Computed values

Task: estimate the PBEsol+SOC result for trigonal Mn2FeHf3Sb6 in P-31m, no. 162 (remark: doubtful: it includes the strain energy of another functional's geometry).
Answer: energy of mixing from MnHfSb2 and FeHfSb2 in the P-3m1 structure 43.67 meV/atom